DFT results

| Crystal | Symmetry | System | Functional | Result |
|---|---|---|---|---|
| N1 Ta1 V2 | C2/m, #12 | - | r2SCAN | a-axis lattice constant 7.965 Å; b-axis length 4.403 Å; cell length c 2.841 Å; density 9.957 g/cm^3; mean nearest-neighbor separation 2.015 Å; conventional unit cell angle β 96.32 ° |
| Bi2 S4 Sr1 | Cmcm, #63 | arsenic-for-sulfur substitution (next to 4 Bi), 12.5% As substitution | HSE06 | a-axis lattice constant 4.063 Å; b-axis length 13.48 Å; cell length c 13.65 Å; mean dopant–neighbour distance over the 4 closest atoms 2.924 Å; relative change in volume per atom 1.966 % |
| F6 Ni2 Sr1 | C2/m, #12 | - | r2SCAN | a-axis lattice constant 5.237 Å; b-axis length 9.060 Å; cell length c 5.242 Å; density 4.259 g/cm^3; mean nearest-neighbor separation 2.051 Å; avg. distance from Sr to its 6 NNs 2.434 Å |
| ordered Ta0.375Nb0.625As0.375P0.625 | P1, #1 | bismuth-for-phosphorus substitution (next to 6 Nb), on 1 of 10 sublattice sites | r2SCAN | a-axis lattice constant 3.427 Å; b-axis length 6.283 Å; cell length c 13.34 Å; mean dopant–neighbour distance over the 6 closest atoms 2.728 Å; relative change in volume per atom 2.510 % |
| IrN2 | P21/c | - | PBEsol | a-axis lattice constant 4.821 Å; b-axis length 4.874 Å; cell length c 4.860 Å |
| Al2 Au8 Mg1 | P-1, #2 | gallium-for-aluminum substitution, on 1 of 6 sublattice sites | r2SCAN | a-axis lattice constant 4.062 Å; b-axis length 6.627 Å; cell length c 7.633 Å; mean dopant–neighbour distance over the 12 closest atoms 2.902 Å; relative change in volume per atom 0.364 % |
| Bi1 Ga1 Ir2 Nb2 | Fdd2, #43 | nickel-for-iridium substitution, on 1 of 8 sublattice sites | r2SCAN | a-axis lattice constant 8.700 Å; b-axis length 8.701 Å; cell length c 12.25 Å; mean dopant–neighbour distance over the 8 closest atoms 2.615 Å; relative change in volume per atom -1.189 % |
| delafossite LaCuO2 | - | sulfur-for-oxygen substitution, on 1 of 16 sublattice sites | r2SCAN | a-axis lattice constant 3.881 Å; cell length c 17.15 Å; average distance from the dopant site to its nearest neighbor 1.997 Å; relative change in volume per atom 3.067 % |
| Hf12 In3 Mg1 | P4/mmm, #123 | zirconium-for-hafnium substitution (site 4 of 5), 8.33% Zr substitution | r2SCAN | a-axis lattice constant 4.421 Å; cell length c 17.68 Å; mean dopant–neighbour distance over the 12 closest atoms 3.135 Å; relative change in volume per atom 0.316 % |
| Ra2ScSbO6 | Fm-3m | Ti substituting for Sc, 1 in 4 | r2SCAN | a-axis lattice constant 8.325 Å; mean dopant–neighbour distance over the 6 closest atoms 2.038 Å; relative change in volume per atom 0.028 % |
| Cu1 Ga1 Mn1 | P-62m, #189 | - | r2SCAN | a-axis lattice constant 7.070 Å; cell length c 2.817 Å; density 7.689 g/cm^3; mean nearest-neighbor separation 2.534 Å; min. internuclear distance 2.490 Å |
| Ga2 In1 P3 | P3m1, #156 | - | r2SCAN | a-axis lattice constant 3.958 Å; cell length c 19.49 Å |
| Mn2 W1 | P63/mmc, #194 | cobalt-for-manganese substitution (site 1 of 2), 12.5% Co substitution | r2SCAN | a-axis lattice constant 4.639 Å; cell length c 7.768 Å; mean dopant–neighbour distance over the 6 closest atoms 2.389 Å; relative change in volume per atom -0.553 % |
| B2 ScZn | Pm-3m | Ga substituting for Zn, 1 in 16 | r2SCAN | a-axis lattice constant 3.332 Å; mean dopant–neighbour distance over the 8 closest atoms 2.891 Å; relative change in volume per atom 0.044 % |
| Co1 Ge1 Mn1 | P63/mmc, #194 | ruthenium-for-cobalt substitution, on 1 of 12 sublattice sites | PBEsol | a-axis lattice constant 4.044 Å; cell length c 5.028 Å; mean dopant–neighbour distance over the 11 closest atoms 2.581 Å; relative change in volume per atom 1.265 % |
| Al2 Ba1 Sn2 | P4/nmm, #129 | - | r2SCAN | a-axis lattice constant 5.112 Å; cell length c 10.56 Å |
| MgLa2Cu3Zn4 | P-4m2 | - | r2SCAN | a-axis lattice constant 4.182 Å; cell length c 10.97 Å |
| tetragonal perovskite SRO | I4/mcm, #140 | phosphorus-for-ruthenium substitution, on 1 of 8 sublattice sites | r2SCAN | a-axis lattice constant 5.483 Å; cell length c 7.886 Å; mean dopant–neighbour distance over the 6 closest atoms 1.758 Å; relative change in volume per atom -2.283 % |
| Ca2 N2 Rh1 | I4/mmm, #139 | - | r2SCAN | a-axis lattice constant 3.582 Å; cell length c 12.31 Å; density 4.437 g/cm^3; mean nearest-neighbor separation 2.091 Å; min. internuclear distance 1.857 Å |
| Pd1 S4 Zr2 | I41/amd, #141 | - | PBEsol | a-axis lattice constant 7.369 Å; cell length c 10.42 Å |
| C3 Sc4 | I-43d, #220 | platinum-for-scandium substitution, on 1 of 16 sublattice sites | r2SCAN | a-axis lattice constant 7.193 Å; mean dopant–neighbour distance over the 3 closest atoms 2.074 Å; relative change in volume per atom -0.541 % |
| Ag8 In3 | C2/m, #12 | - | r2SCAN | a-axis lattice constant 9.398 Å; b-axis length 4.122 Å; cell length c 10.91 Å; density 9.850 g/cm^3; mean nearest-neighbor separation 2.930 Å; conventional unit cell angle β 105.7 ° |
| ordered Hf0.4Zr0.6S1.4Se0.6 | - | tin-for-hafnium substitution (next to 2 S and 4 Se) in a sheet, on 1 of 4 sublattice sites | HSE06 | a-axis lattice constant 3.707 Å; b-axis length 32.14 Å; vertical height h between the lowest and highest atoms 3.234 Å; mean dopant–neighbour distance over the 6 closest atoms 2.656 Å; relative change in area per atom 0.451 % |
| Nb2AsP | P1 | - | r2SCAN | a-axis lattice constant 3.386 Å; b-axis length 6.287 Å; cell length c 6.810 Å |
| ordered Ga0.375Al0.625N | Pm, #6 | - | r2SCAN | a-axis lattice constant 5.068 Å; b-axis length 6.269 Å; cell length c 5.429 Å |
| Ag2Al2STe3 | C2 | - | r2SCAN | a-axis lattice constant 12.99 Å; b-axis length 6.286 Å; cell length c 6.159 Å |
| Al1 Fe2 Si1 | Pm-3m, #221 | - | r2SCAN | a-axis lattice constant 5.560 Å |
| Co2 In3 | P-3m1, #164 | - | r2SCAN | a-axis lattice constant 4.400 Å; cell length c 5.315 Å |
| Co1 S3 Sb1 | C2/m, #12 | - | r2SCAN+rVV10 | a-axis lattice constant 6.146 Å; b-axis length 10.57 Å; cell length c 6.435 Å; density 4.615 g/cm^3; mean nearest-neighbor separation 2.315 Å; conventional unit cell angle β 107.5 ° |
| Rh2 V1 | - | (100)-oriented slab, ~10 Å thick | PBEsol | a-axis lattice constant 4.072 Å; b-axis length 7.655 Å; mean nearest-neighbor separation 2.473 Å; vertical height h between the lowest and highest atoms 9.541 Å |
| C15 TaV2 | Fd-3m, #227 | scandium-for-tantalum substitution, 12.5% Sc substitution | PBEsol | a-axis lattice constant 7.074 Å; mean dopant–neighbour distance over the 16 closest atoms 2.998 Å; relative change in volume per atom 1.016 % |
| Cd3 Hg3 S2 Te4 | Pm, #6 | chlorine-for-tellurium substitution (site 2 of 4), on 1 of 8 sublattice sites | r2SCAN | a-axis lattice constant 7.730 Å; b-axis length 4.515 Å; cell length c 11.18 Å; mean dopant–neighbour distance over the 4 closest atoms 3.153 Å; relative change in volume per atom 1.561 % |